Computed values

clean (110) facet of Mo, reaction Al(iBu)3 → Al(iBu)2* + iBu* (Al(iBu)3 = triisobutylaluminium) at a full inhibitor layer of aniline (bound by aniline → C6H6N* + ½ H2; 2.6 per nm²), 1.54 nm² cell by rev-vdW-DF2//r²SCAN+rVV10 (remark: not checked against measurements; from a constrained structure, not a true saddle) → transition-state energy relative to the separated reactants 3.03 eV, activation barrier relative to the adsorbed state 4.03 eV, inhibitor-induced shift in transition-state energy (inhibited minus uninhibited surface, each at its best site) 5.57 eV
pristine TiN(100), reaction [C6H5N]H* + AlH3(NMe3) → [C6H5N]AlH2(NMe3)* + H2 (AlH3(NMe3) = trihydrido(trimethylamine)aluminium) at a full inhibitor layer of aniline (bound by aniline → C6H6N* + ½ H2; 4.5 per nm²), 1.78 nm² cell by rev-vdW-DF2//r²SCAN+rVV10 (remark: not checked against measurements) → transition-state energy relative to the separated reactants 2.04 eV, E(adsorbed products) − E(separated reactants) 1.10 eV, net reaction energy with reactants and products at infinite separation 0.84 eV
methylated amorphous SiO2 (a model of SiOCH), with 2.8 Si-CH3 and 1.4 OH per nm², reaction O-[C3H9Si]* + Mn(iPr-amd)2 → O-Mn(iPr-amd)* + [C3H9Si]iPr-amd (Mn(iPr-amd)2 = bis(N,N'-diisopropylacetamidinato)manganese) at a full inhibitor layer of (dimethylamino)trimethylsilane (bound by SiMe3(NMe2) + H* → SiC3H9* + C2H7N; 0.7 per nm²), 1.45 nm² cell by ωB97M-V//r²SCAN+rVV10 (remark: not checked against measurements; one patch of a glass that a learned potential made; the slab may have a lower form) → transition-state energy relative to the separated reactants 0.84 eV, activation barrier relative to the adsorbed state 1.97 eV, E(adsorbed products) − E(separated reactants) -0.52 eV, net reaction energy with reactants and products at infinite separation 1.09 eV
clean (110) facet of W, reaction [C2H5S]* + HfCl4 → Cl* + [C2H5S]HfCl3* at a full inhibitor layer of diethyl sulfide (bound by Et2S → C2H5S* + C2H5*; 2.7 per nm²), 1.48 nm² cell by optB88-vdW//r²SCAN+rVV10 (remark: not checked against measurements; the top may be a constrained point on the way into the layer) → transition-state energy relative to the separated reactants -0.25 eV
disordered RuO2 on Ru(0001) with an OH density of 3.8 nm⁻² (ruthenium native-oxide model), reaction O-H* + Hf(NMe2)4 → O-Hf(NMe2)3* + HNMe2 (Hf(NMe2)4 = tetrakis(dimethylamido)hafnium) at a full inhibitor layer of acetylacetone (enol) (bound by Hacac + OH* → C5H7O2* + H2O; 2.5 per nm²), less one molecule per cell,, 1.57 nm² cell by optB88-vdW//r²SCAN+rVV10 (remark: not checked against measurements; an unconfirmed saddle; its electronic state is in doubt; one patch of a glass that a learned potential made; other bonds change too) → transition-state energy relative to the separated reactants -1.63 eV, inhibitor-induced shift in transition-state energy (inhibited minus uninhibited surface, each at its best site) 1.59 eV
native oxide of tungsten, modeled as amorphous WO3 with 4.1 OH per nm², reaction C6H11* + H2O → C6H12O + H* at a full inhibitor layer of 3-hexyne (bound by hexyne + H* → C6H11*; 2.7 per nm²), 1.46 nm² cell by ωB97M-V//r²SCAN+rVV10 (remark: r2SCAN+rVV10 missed its lab check on layers' densities and losses; an approximate top, which may be no true saddle; one patch of a glass that a learned potential made) → transition-state energy relative to the separated reactants 2.00 eV
clean (111) facet of Cu, reaction [C4H3S]* + Ru(tmm)(CO)3 → [C4H3S]Ru(tmm)(CO)2* + CO (Ru(tmm)(CO)3 = tricarbonyl(trimethylenemethane)ruthenium) at a full inhibitor layer of thiophene (bound by thiophene → C4H3S* + ½ H2; 4.7 per nm²), less one molecule per cell,, 1.48 nm² cell by optB88-vdW//r²SCAN+rVV10 (remark: not checked against measurements; an unconfirmed saddle) → transition-state energy relative to the separated reactants 1.18 eV, activation barrier relative to the adsorbed state 2.06 eV
clean (111) facet of Pt, reaction Hf(NMe2)4 → C8H23HfN4* + H* (by C-H scission; Hf(NMe2)4 = tetrakis(dimethylamido)hafnium) at a full inhibitor layer of butylphosphonic acid (bound by BuPO3H2 → PC4H10O3* + ½ H2; 4.8 per nm²), 1.67 nm² cell by optB88-vdW//r²SCAN+rVV10 (remark: not checked against measurements; from a constrained structure, not a true saddle; its electronic state is in doubt; other bonds change too) → transition-state energy relative to the separated reactants 5.23 eV, activation barrier relative to the adsorbed state 6.61 eV, inhibitor-induced shift in transition-state energy (inhibited minus uninhibited surface, each at its best site) 8.14 eV
a-Al2O3 slab with 7.2 surface OH per nm², reaction O-[C4H11Si]* + MoO2Cl2 → O-MoOCl2(O[C4H11Si])* at a full inhibitor layer of butylsilane (bound by SiH3(nBu) + H* → SiC4H11* + H2; 2.7 per nm²), 1.11 nm² cell by HSE06-D3(BJ)//r²SCAN+rVV10 (remark: not checked against measurements; from a constrained structure, not a true saddle; one patch of a glass that a learned potential made; the slab has a lower form) → transition-state energy relative to the separated reactants -0.09 eV, activation barrier relative to the adsorbed state 0.82 eV
clean (0001) facet of Ru, reaction C2H5S* + H2 → C2H6S + H* at a full inhibitor layer of diethyl sulfide (bound by Et2S → C2H5S* + C2H5*; 2.5 per nm²), 1.57 nm² cell by optB88-vdW//r²SCAN+rVV10 (remark: r2SCAN+rVV10 missed its lab check on layers' densities and losses; the reference surface relaxed to a lower form) → transition-state energy relative to the separated reactants 0.90 eV, E(adsorbed products) − E(separated reactants) 0.79 eV, net reaction energy with reactants and products at infinite separation 1.63 eV, gaseous product desorption energy 0.83 eV
a-HfO2 slab with 6.7 surface OH per nm², reaction [C6H6N]* + Hf(NO3)4 → NO3* + [C6H6N]Hf(NO3)3 at a full inhibitor layer of aniline (bound by aniline + OH* → C6H6N* + H2O; 4.2 per nm²), 1.19 nm² cell by rev-vdW-DF2//r²SCAN+rVV10 (remark: not checked against measurements; from a constrained structure, not a true saddle; one patch of a glass that a learned potential made; the true top may be higher) → transition-state energy relative to the separated reactants 1.21 eV
wz-CoO(0001) with 5.7 bridging OH nm⁻², as a model of the native oxide on cobalt, reaction Ru(tmm)(CO)3 → Ru(tmm)(CO)2* + CO (Ru(tmm)(CO)3 = tricarbonyl(trimethylenemethane)ruthenium) at a full inhibitor layer of ethanol (bound by EtOH + OH* → C2H5O* + H2O; 5.7 per nm²), less one molecule per cell,, 1.40 nm² cell by HSE06-D3(BJ)//r²SCAN+rVV10 (remark: not checked against measurements; from a constrained structure, not a true saddle) → transition-state energy relative to the separated reactants 2.29 eV, activation barrier relative to the adsorbed state 2.70 eV, inhibitor-induced shift in transition-state energy (inhibited minus uninhibited surface, each at its best site) 1.11 eV
amorphous MoO3 slab with a surface OH density of 4.1 per nm², modeling the native oxide on molybdenum, reaction O-H* + MoO2Cl2 → O-MoO2Cl* + HCl at a full inhibitor layer of pyridine (bound by pyridine → C5H4N* + H*; 2.0 per nm²), 1.46 nm² cell by rev-vdW-DF2//r²SCAN+rVV10 (remark: not checked against measurements; from a constrained structure, not a true saddle; its electronic state is in doubt; one patch of a glass that a learned potential made) → transition-state energy relative to the separated reactants -0.90 eV, inhibitor-induced shift in transition-state energy (inhibited minus uninhibited surface, each at its best site) -1.06 eV
hydroxylated monoclinic ZrO2(-111), with 4.5 bridging OH per nm², carrying the product of O-H* + Ru(EtCp)(dmpd) → O-Ru(EtCp)* + Hdmpd, reaction Ru(EtCp)* + H2 → RuH* + EtCpH, 1.33 nm² cell by HSE06-D3(BJ)//r²SCAN+rVV10 (remark: not checked against measurements; a barrierless path may exist; from a constrained structure, not a true saddle) → transition-state energy relative to the separated reactants 0.09 eV
OH/H-terminated Si0.5Ge0.5(100) (Si-OH and Ge-H on every dimer, alternating from side to side along the row), reaction Ru(tmm)(CO)3 → Ru(tmm)(CO)2* + CO (Ru(tmm)(CO)3 = tricarbonyl(trimethylenemethane)ruthenium) at a full inhibitor layer of (dimethylamino)trimethylsilane (bound by SiMe3(NMe2) + H* → SiC3H9* + C2H7N; 3.3 per nm²), less one molecule per cell,, 1.22 nm² cell by optB88-vdW//r²SCAN+rVV10 (remark: not checked against measurements; a spectator ligand has slipped on or left its metal; from a constrained structure, not a true saddle; one random arrangement of the alloy; the constraint may raise the top; the true top may be higher) → transition-state energy relative to the separated reactants 1.23 eV, activation barrier relative to the adsorbed state 1.97 eV, inhibitor-induced shift in transition-state energy (inhibited minus uninhibited surface, each at its best site) 0.36 eV
hydroxylated hexagonal La2O3(0001) (10.0 OH/nm²), reaction O-H* + Hf(NMe2)4 → O-Hf(NMe2)3* + HNMe2 (Hf(NMe2)4 = tetrakis(dimethylamido)hafnium) at a full inhibitor layer of aniline (bound by aniline + OH* → C6H6N* + H2O; 3.3 per nm²), less one molecule per cell,, 1.20 nm² cell by ωB97M-V//r²SCAN+rVV10 (remark: not checked against measurements; the slab has a lower form; the surface has many forms, and lower ones may exist) → transition-state energy relative to the separated reactants 0.05 eV, activation barrier relative to the adsorbed state 1.10 eV, inhibitor-induced shift in transition-state energy (inhibited minus uninhibited surface, each at its best site) 1.70 eV, E(adsorbed products) − E(separated reactants) -1.04 eV, net reaction energy with reactants and products at infinite separation -1.12 eV
clean distorted cubic-phase TaN(100), reaction Hf(NMe2)4 → Hf(NMe2)3* + NMe2* (Hf(NMe2)4 = tetrakis(dimethylamido)hafnium) at a full inhibitor layer of ethanol (bound by EtOH → C2H5O* + ½ H2; 7.8 per nm²), 1.54 nm² cell by r²SCAN+rVV10 (remark: not checked against measurements; a structure isn't fully relaxed; from a constrained structure, not a true saddle; its electronic state is in doubt; the ideal slab's distortion is peculiar to this cell; the inhibitors move aside, over an unknown barrier) → transition-state energy relative to the separated reactants 3.97 eV, activation barrier relative to the adsorbed state 4.55 eV, inhibitor-induced shift in transition-state energy (inhibited minus uninhibited surface, each at its best site) 7.30 eV
hydroxylated rutile SnO2(110), with 4.7 terminal OH and 4.7 bridging OH per nm², reaction O-H* + HfCl4 → O-HfCl3* + HCl at a full inhibitor layer of (dimethylamino)trimethylsilane (bound by SiMe3(NMe2) + H* → SiC3H9* + C2H7N; 2.3 per nm²), less one molecule per cell,, 1.29 nm² cell by r²SCAN+rVV10 (remark: not checked against measurements; an unconfirmed saddle; sensitive to the slab's thickness) → transition-state energy relative to the separated reactants -1.06 eV, activation barrier relative to the adsorbed state 0.80 eV, inhibitor-induced shift in transition-state energy (inhibited minus uninhibited surface, each at its best site) -0.04 eV
AlN(0001), with NH2 on three in four of the top Al atoms and NH3 on the rest, carrying the product of Ru(chd)(CO)3 → Ru(chd)(CO)2* + CO, reaction Ru(chd)(CO)2* + H2 → Ru(chd)(CO)(H2)* + CO (with further changes of bonds), 1.00 nm² cell by rev-vdW-DF2//r²SCAN+rVV10 (remark: not checked against measurements; a higher saddle may lie on the way; the ligand could probably leave far faster unaided; the polar slab has an unscreened field; the reference surface relaxed to a lower form; the saddle may be that of another motion; the surface rearranged as it relaxed) → transition-state energy relative to the separated reactants 2.20 eV
clean NiSi(010) (Pnma setting, b the shortest axis), reaction [C4H9S]* + Hf(NMe2)4 → NMe2* + [C4H9S]Hf(NMe2)3 (Hf(NMe2)4 = tetrakis(dimethylamido)hafnium) at a full inhibitor layer of butanethiol (bound by BuSH → C4H9S* + H*; 4.4 per nm²), 1.13 nm² cell by rev-vdW-DF2//r²SCAN+rVV10 (remark: not checked against measurements; from a constrained structure, not a true saddle; the slab has a lower form) → transition-state energy relative to the separated reactants 3.80 eV
Si(100)(2×1) saturated with one OH/H pair per dimer (all OH on one side of the row), reaction O-[C3H9Si]* + MoCl5 → O-MoCl4* + [C3H9Si]Cl at a full inhibitor layer of (dimethylamino)trimethylsilane (bound by SiMe3(NMe2) + H* → SiC3H9* + C2H7N; 3.4 per nm²), 1.18 nm² cell by r²SCAN+rVV10 (remark: not checked against measurements; an electron may have moved between the precursor and the surface; from a constrained structure, not a true saddle) → transition-state energy relative to the separated reactants 3.83 eV, activation barrier relative to the adsorbed state 4.50 eV
amorphous Si3N4 with 4.3 NH2 and 4.3 NH per nm², reaction [C4H10O3Si]H* + MoCl5 → [C4H10O3Si]MoCl4* + HCl at a full inhibitor layer of butyltrihydroxysilane (bound by Si(nBu)(OH)3 + NH2* → SiC4H11O3* + NH3; 3.4 per nm²), 1.16 nm² cell by rev-vdW-DF2//r²SCAN+rVV10 (remark: not checked against measurements; from a constrained structure, not a true saddle; its edge-sharing tetrahedra may be unusually reactive; one patch of a glass that a learned potential made; the slab has a lower form) → transition-state energy relative to the separated reactants 0.45 eV